r2SCAN predicts that Ba$_4$Cd$_4$PdRh$_7$ in #8 has an average distance between Pd and its 10 nearest neighbours of 3.050 Å and an average distance between Rh and its 10 nearest neighbours of 3.026 Å.